First-principles data

PbGe2Si5 in Pmm2 / PET-OMat-S (machine-learned potential) / atomic volume: 23.4 Å³/atom
HfPd4Ga3 in R-3m / PET-OMAD-S (machine-learned potential) / elastic tensor component C44: 21.50 GPa / Poisson's ratio (Voigt–Reuss–Hill average): 0.407 / longitudinal sound velocity vl (polycrystalline): 4.096 km s⁻¹ / transverse sound velocity vt of the polycrystalline aggregate: 1.624 km s⁻¹ / θD from the mean sound velocity: 221.2 K
VNbO5 in P4/nmm, -0.75% uniaxial strain parallel to [100] / r2SCAN+D3(BJ) / hole eff. mass (directional harmonic avg.): 2.286 m₀ / energy difference ΔE with respect to the unstrained lattice: 0.330 meV/atom / uniaxial stress (+ tensile, − compressive): -1.038 GPa
Fe3Al5 in P4/mmm / rMS-RPBEl (remark: doubtful: the average over energy may be far from the value at the Fermi level itself, and can even change the other way) / density of electronic states g(E) within roughly 0.2 eV on either side of the Fermi level: 0.477 states/eV per atom
Hg2Cd5S7 in I-4m2 / DFT-PBEsol / hole eff. mass (directional harmonic avg.): 0.208 m₀ / VRH shear modulus G: 17.14 GPa / modulus of elasticity (Hill average): 47.01 GPa / elastic tensor component C11: 90.20 GPa / elastic tensor component C12: 38.54 GPa
Mn2NiPdAl4 in Pmmm, (001) in-plane biaxial strain of +1.5% / DFT-PBEsol / lattice parameter a: 2.859 angstrom / unit-cell parameter b: 6.500 angstrom / unit cell dimension c: 11.17 angstrom / theoretical density: 6.128 g/cm³ / avg. NN distance rNN: 2.546 angstrom / shortest bond length from Mn to its first coordination sphere: 2.559 angstrom
Ba4RuAu in C2/m / hybrid DFT (HSE06) (remark: without LO-TO splitting) / maximum zone-center phonon frequency (no LO-TO splitting): 101 cm⁻¹
Rb3NbTe4 in I-43m / DFT (r2SCAN) / hole eff. mass (directional harmonic avg.): 0.870 m₀ / elastic tensor component C11: 26.39 GPa / elastic tensor component C12: 4.38 GPa / elastic tensor component C44: -2.81 GPa
SrSb4O6Br2 in I4/mmm, (001) in-plane biaxial strain of +1.5% / r2SCAN+D3(BJ) / energy difference ΔE with respect to the unstrained lattice: 4.747 meV/atom / average in-plane stress (tensile positive): 2.826 GPa
In5P2BiSb2 in R3m / hybrid DFT (HSE06) / theoretical Eg: 0.00 eV
Fe2Pt3Pd2 in C2/m / DFT-PBEsol / density of electronic states g(E) within roughly 0.2 eV on either side of the Fermi level: 1.016 states/eV per atom / spin polarization around the Fermi energy: -26.93 % / maximum site-projected spin moment: 3.037 μ_B
Mg2VO3 in P-3m1 / RPA@r2SCAN (remark: doubtful: a missing or small moment may come from starting with too little spin, or none) / formation energy per atom: -2.62 eV atom⁻¹
Chevrel-phase Mo3Te4, -2% uniaxial strain parallel to [0001] / DFT (r2SCAN) / lattice parameter a: 10.45 angstrom / unit cell dimension c: 11.67 angstrom / theoretical density: 7.203 g/cm³ / avg. NN distance rNN: 2.714 angstrom / shortest bond length from Te to its first coordination sphere: 2.745 angstrom / maximum first-shell Te–neighbour separation r_max: 2.888 angstrom [experiment: unstrained Mo3Te4 (R-3): a = 10.2, c = 11.65 Å]
ordered Al0.5Ga1.5Sn2O7 in P1, cell parameters taken from AlGa3Ge4O14 / hybrid DFT (HSE06) (remark: doubtful: a control may not isolate what it is meant to, or may not be quite as described) / theoretical direct band gap: 2.983 eV
Ag5CuO2Te in P4/mmm / MN15-L / density of electronic states g(E) within roughly 0.2 eV on either side of the Fermi level: 0.101 states/eV per atom
LaZnGeI in R-3m, +3.6% biaxial strain parallel to (0001), zero out-of-plane strain / r2SCAN+D3(BJ) / theoretical direct band gap: 0.654 eV